Calculated properties

r2SCAN on r2SCAN+rVV10 geometries gives a surface In atom (bonded to 5 O, and to S of the adsorbate; 0.8 Å below the adsorbate-free surface's top heavy atom; one of 2 alike) beside reacted EtSH (split into C2H5S (on In) and H (on O)) on In2O3(111) (bixbyite, clean surface) (coverage 0.56 per nm²) (remark: other products may be lower) a Bader atomic charge q(In) in the electronic ground state of 1.85 e, an In Bader charge (core-hole state, incl. hole charge) of 2.24 e and a CLS_max − CLS_min for In 3d5/2 over like atoms (initial state) of 0.06 eV.
harmonic transition-state theory on optB88-vdW//rev-vdW-DF2 predicts that the reaction SiH2SiH2* → 2 SiH2* on Co/Si-terminated CoSi(100) (remark: the same calculation in rev-vdW-DF2 missed its lab check on barriers; the saddle has no imaginary mode on a rigid slab) has a log10(k_f/s⁻¹) at 200 °C of 7.1, a log10(k_f/s⁻¹) at 300 °C of 8.2, a log10(k_f/s⁻¹) at 400 °C of 8.9 and a common logarithm of the rate constant of the back reaction in s⁻¹ per site, at 300 °C and unit coverages of 10.9.